Calculated properties

When a Zn atom (neighbours O at 1.97, 2.01 and 2.03 Å; H at 1.67 Å; nearest metal Zn at 2.67 Å; 1.67 Å from the defect) at an O vacancy holding one H (charge +1; as H on metal; the missing O was bonded to 4 Zn; nearest metals Zn at 1.9 Å, Zn at 2.0 Å, Zn at 2.2 Å, Zn at 2.3 Å and Zn at 2.7 Å) in non-crystalline In-Zn oxide of metal composition In:Zn = 1:5 is calculated with r2SCAN ΔSCF (remark: not checked against measurements; a learned potential made the glass; without the cell's charged background, about 0.2 eV higher per unit of positive charge), the Zn 2p BE shift vs. mean Zn BE of the defect-free film is 0.35 eV.

When a Zn atom (neighbours O at 2.03, 2.10, 2.11 and 2.13 Å; H at 1.61 Å; nearest metal Zn at 3.09 Å; 1.61 Å from the defect) at an O vacancy holding one H (charge -1; as H on metal; the missing O was bonded to 2 Ga and 1 Zn; nearest metals Ga at 1.4 Å, Ga at 2.1 Å, Zn at 2.6 Å, Ga at 2.9 Å and Ga at 3.1 Å) in amorphous oxide with a metal composition of In:Ga:Zn = 1:2:1 is calculated with HSE06 ΔSCF on r2SCAN geometries (remark: not checked against measurements; a learned potential made the glass; it may ionize in a larger cell; metals trap two of the electrons, and in HSE06 such forms are almost never as stable as charge +1; without the cell's charged background, about 0.2 eV higher per unit of positive charge), the Zn 2p BE shift vs. mean Zn BE of the defect-free film is -0.48 eV.